Calculated properties

1. uranium copper phosphide UCu2P2 (space group P-3m1): AM05 magnetic moment 0.4 μB/atom
2. In2Al2BP5 (space group Cm): HSE06 shortest distance from B to its first shell of neighbours 1.982 Å, longest distance from B to its first shell of neighbours 2.192 Å
3. NaAu3VTe4 (space group P-43m): r2SCAN formation energy -0.3 eV/atom
4. TaMoS2Te2 (space group P3m1): r2SCAN+rVV10 computed band gap 0.0 eV